First-principles data

Compound; System; Theory; Remark; Result
elementary step SiH₂OC(CH₃)(CHC(CH₃)(O))(ads) → acac(ads) + SiH₂(ads) on the Rh(100) surface; acac: acetylacetonate; harmonic transition-state theory on rev-vdW-DF2; "this method missed its lab check on barriers; the saddle is mainly another motion than the bond's breaking; a reactant or product has no intact minimum; further bonds break past the saddle"; "decadic logarithm of the forward rate coefficient in s⁻¹ at 200 °C 12.2; decadic logarithm of the forward rate coefficient in s⁻¹ at 300 °C 12.2; decadic logarithm of the forward rate coefficient in s⁻¹ at 400 °C 12.3"
the reaction HCOOH* → COOH* + H* on Mo(110) precovered with 2.9 (CH3)3CN per nm²; 1.75 nm² cell; harmonic transition-state theory on rev-vdW-DF2; this method missed its lab check on clean surfaces' barriers; "decadic logarithm of the forward rate coefficient in s⁻¹ at 200 °C 12.4; decadic logarithm of the forward rate coefficient in s⁻¹ at 300 °C 12.5; decadic logarithm of the forward rate coefficient in s⁻¹ at 400 °C 12.6; log10 of the backward rate constant in site⁻¹ s⁻¹ at 300 °C and unit coverages 4.8"
SiHF(a) → SiH(a) + F(a) on the Ir(100) facet; -; harmonic transition-state theory on optB88-vdW//rev-vdW-DF2; the same calculation in rev-vdW-DF2 missed its lab check on barriers; "decadic logarithm of the forward rate coefficient in s⁻¹ at 200 °C -2.1; decadic logarithm of the forward rate coefficient in s⁻¹ at 300 °C 0.4; decadic logarithm of the forward rate coefficient in s⁻¹ at 400 °C 2.2; log10 of the backward rate constant in site⁻¹ s⁻¹ at 300 °C and unit coverages 3.3"
step in which adsorbed CH₃NC(CH₃)NC and adsorbed O react to give adsorbed CH₂NC(CH₃)NC and adsorbed OH on Co(0001); -; harmonic transition-state theory on r2SCAN+rVV10//rev-vdW-DF2; the same calculation in rev-vdW-DF2 missed its lab check on barriers; "log10(kf/s⁻¹) at 200 °C, per site at unit coverages 1.4; log10(kf/s⁻¹) at 300 °C, per site at unit coverages 3.3; log10(kf/s⁻¹) at 400 °C, per site at unit coverages 4.6; log10 of the backward rate constant in site⁻¹ s⁻¹ at 300 °C and unit coverages 2.4"
reaction RuCl2(CO)3* → RuCl2(CO)2* + CO* on Ru/Si-terminated CsCl-type RuSi(110) precovered with 16.5 Ru per nm²; slab cell with a surface area of 0.97 nm²; harmonic transition-state theory on rev-vdW-DF2; "this method missed its lab check on clean surfaces' barriers; the program warned about an electronic state; an adsorbed state may be short-lived; it may split as it lands; the surface itself rearranges; may be too fast, as any rise to the separated fragments isn't counted"; "decadic logarithm of the forward rate coefficient in s⁻¹ at 200 °C 8.7; decadic logarithm of the forward rate coefficient in s⁻¹ at 300 °C 9.4; decadic logarithm of the forward rate coefficient in s⁻¹ at 400 °C 9.8"
reaction Al(CH3)2Cl* → Al(CH3)Cl* + CH3* on Al-terminated γ-TiAl(110) precovered with 3.7 CH3CH(CH3)O per nm²; slab cell with a surface area of 1.37 nm²; harmonic transition-state theory on optB88-vdW//rev-vdW-DF2; "the same calculation in rev-vdW-DF2 missed its lab check on clean surfaces' barriers; an adsorbed state may be short-lived; the layer rearranges into a higher form than its reference, and a lower one may exist; the search may have missed a lower arrangement of the layer; no saddle, as the path falls straight to the products; may be too fast, as any rise to the separated fragments isn't counted"; "decadic logarithm of the forward rate coefficient in s⁻¹ at 200 °C 6.5; decadic logarithm of the forward rate coefficient in s⁻¹ at 300 °C 7.1; decadic logarithm of the forward rate coefficient in s⁻¹ at 400 °C 7.5"
CH₃CH₂OH(a) → CH₃CH₂O(a) + H(a) on the Ru(0001) surface with a preadsorbed oxygen density of 9.8 atoms/nm²; slab cell with a surface area of 1.02 nm²; harmonic transition-state theory on optB88-vdW//rev-vdW-DF2; the same calculation in rev-vdW-DF2 missed its lab check on clean surfaces' barriers; "decadic logarithm of the forward rate coefficient in s⁻¹ at 200 °C 1.7; decadic logarithm of the forward rate coefficient in s⁻¹ at 300 °C 3.7; decadic logarithm of the forward rate coefficient in s⁻¹ at 400 °C 5.2; log10 of the backward rate constant in site⁻¹ s⁻¹ at 300 °C and unit coverages 7.0"
dissociation of adsorbed SiHCl₃ into adsorbed SiHCl₂ and Cl on the F-covered, Si-terminated Mo₃Si(110) surface (14.8 F nm⁻²); slab cell with a surface area of 1.35 nm²; harmonic transition-state theory on rev-vdW-DF2; "this method missed its lab check on clean surfaces' barriers; the surface itself rearranges; the layer rearranges into a lower form than its reference; the layer has a lower arrangement that the search missed; the barrier may be too high, as the path starts above the reactants' lowest state; counts from the reactant's rearranged layer; the top may be too high, as its layer is in a higher form than the reactant's; may include a further rebuilding of the surface; a lower path may have been missed"; "decadic logarithm of the forward rate coefficient in s⁻¹ at 200 °C -25.6; decadic logarithm of the forward rate coefficient in s⁻¹ at 300 °C -19.2; decadic logarithm of the forward rate coefficient in s⁻¹ at 400 °C -14.7"
the reaction Al(CH3)2Cl* → Al(CH3)2* + Cl* on Al-terminated RuAl(100) precovered with 2.5 acac per nm²; 1.61 nm² cell, acac: acetylacetonate; harmonic transition-state theory on RPBE//rev-vdW-DF2; "the saddle has no imaginary mode on a rigid slab; may be too fast, as any rise to the separated fragments isn't counted"; "decadic logarithm of the forward rate coefficient in s⁻¹ at 200 °C 2.6; decadic logarithm of the forward rate coefficient in s⁻¹ at 300 °C 4.2; decadic logarithm of the forward rate coefficient in s⁻¹ at 400 °C 5.3"
decomposition of *CHOH to *CH and *OH over ScSi(010) terminated by both Sc and Si (lattice constants c < a < b); -; harmonic transition-state theory on r2SCAN+rVV10//rev-vdW-DF2; the same calculation in rev-vdW-DF2 missed its lab check on barriers; "decadic logarithm of the forward rate coefficient in s⁻¹ at 200 °C 12.1; decadic logarithm of the forward rate coefficient in s⁻¹ at 300 °C 12.3; decadic logarithm of the forward rate coefficient in s⁻¹ at 400 °C 12.5; log10 of the backward rate constant in site⁻¹ s⁻¹ at 300 °C and unit coverages -8.6"
Al(CH₃CH(CH₂)CH₃)2(Cp)* → Al(CH₃CH(CH₂)CH₃)(Cp)* + CH₃CH(CH₂)CH₃* on the Al/Rh-terminated RhAl(110) surface; -; harmonic transition-state theory on r2SCAN+rVV10//rev-vdW-DF2; "the same calculation in rev-vdW-DF2 missed its lab check on barriers; an adsorbate's ring lies on the surface, and has nearly left its metal"; "decadic logarithm of the forward rate coefficient in s⁻¹ at 200 °C 8.1; decadic logarithm of the forward rate coefficient in s⁻¹ at 300 °C 8.8; decadic logarithm of the forward rate coefficient in s⁻¹ at 400 °C 9.3; log10 of the backward rate constant in site⁻¹ s⁻¹ at 300 °C and unit coverages 6.3"
reaction Al(CH3CH(CH2)CH3)Cl2* → AlCl2* + CH3CH(CH2)CH3* on Al/Cu-terminated η2-CuAl(001) (axes b < c < a); -; harmonic transition-state theory on rev-vdW-DF2; this method missed its lab check on barriers; "decadic logarithm of the forward rate coefficient in s⁻¹ at 200 °C 6.7; decadic logarithm of the forward rate coefficient in s⁻¹ at 300 °C 7.8; decadic logarithm of the forward rate coefficient in s⁻¹ at 400 °C 8.5; log10 of the backward rate constant in site⁻¹ s⁻¹ at 300 °C and unit coverages 9.8; log10 of the reactive sticking coefficient at 300 °C 0.0"